compound; symmetry; case; method; remark; result
NbMoSi₂C₄; P3m1, no. 156; ordered P3m1 structure with 30% unlike-atom pairs; r2SCAN; doubtful: the average over energy may be far from the value at the Fermi level itself, and can even change the other way; density of states N(E) averaged over approximately E_F ± 0.4 eV 0.418 states/eV per atom
NaHg; Cmcm, no. 63; under 2 GPa; optB88-vdW; -; density of states N(E) averaged over approximately E_F ± 0.4 eV 0.379 states/eV per atom
C₄N₅S₃; P1̄, no. 2; ε_biax = +2% in the (100) plane, all other strains zero; r2SCAN+D3(BJ); -; "density of states N(E) averaged over approximately E_F ± 0.4 eV 0.185 states/eV per atom; E(ε) − E(0) 1.343 meV per atom; mean in-plane stress σ_∥ (positive = tensile) 0.733 GPa"
CuAu3Ag2In4Sn2; Fmm2; -; r2SCAN+SOC; doubtful; density of states N(E) averaged over approximately E_F ± 0.4 eV 0.386 states/eV per atom
Hf₁₀Ga₆N; P3̄1m, no. 162; +2.25% [112̄0]/[11̄00] shear strain; v2-sregTM; -; density of states N(E) averaged over approximately E_F ± 0.4 eV 0.646 states/eV per atom
Mg4Ir4Ga2SiGe; I4mm; -; HSE06; -; density of states N(E) averaged over approximately E_F ± 0.4 eV 0.230 states/eV per atom
Sr3LiPd3; Cmcm; +1.8% shear strain between [010] and [100]; HSE06; -; "density of states N(E) averaged over approximately E_F ± 0.4 eV 0.351 states/eV per atom; E(ε) − E(0) 0.564 meV per atom; shear stress 0.388 GPa"
TaPb₂; Fddd, no. 70; ε_[010] = +1%, uniaxial; OFR2; -; density of states N(E) averaged over approximately E_F ± 0.4 eV 0.550 states/eV per atom
HfTiPt10; C2/m; -; BEEF-vdW; -; density of states N(E) averaged over approximately E_F ± 0.4 eV 0.778 states/eV per atom
ordered NbSe₀.₇₅S₁.₂₅; Cm, no. 8; ordered Cm structure with 58% unlike-atom pairs; rVV10; -; density of states N(E) averaged over approximately E_F ± 0.4 eV 0.565 states/eV per atom
Sn₂V₂STe₇; P3m1, no. 156; -; rev-vdW-DF2; -; "density of states N(E) averaged over approximately E_F ± 0.4 eV 0.681 states/eV per atom; spin polarisation of the electronic states near the Fermi level -5.88 %; maximum spin magnetic moment on a single atom 0.850 μ_B"
URe2; Cmcm; +3% biaxial strain in the (001) plane; HSE06; -; density of states N(E) averaged over approximately E_F ± 0.4 eV 0.911 states/eV per atom
Y₄Ir₇Pb₆; Im3̄m, no. 229; +1% [001] uniaxial strain, lateral dimensions fixed; HSE06; -; "density of states N(E) averaged over approximately E_F ± 0.4 eV 0.299 states/eV per atom; E(ε) − E(0) 1.614 meV per atom; uniaxial stress (tension positive) 2.470 GPa"
WTiO₄; I4₁md, no. 109; (001) plane strained biaxially by +1.6%; r2SCAN+rVV10; doubtful: the average over energy may be far from the value at the Fermi level itself, and can even change the other way; density of states N(E) averaged over approximately E_F ± 0.4 eV 0.489 states/eV per atom
Ti₃MoAl₂; Cmmm, no. 65; ε_biax = +3% in the (100) plane, all other strains zero; PBEsol; -; "density of states N(E) averaged over approximately E_F ± 0.4 eV 0.666 states/eV per atom; E(ε) − E(0) 26.11 meV per atom; mean in-plane stress σ_∥ (positive = tensile) 8.711 GPa"
La₄PtSeS₂; Imma, no. 74; ordered Imma structure with 62% unlike-atom pairs; HSE06; -; density of states N(E) averaged over approximately E_F ± 0.4 eV 0.515 states/eV per atom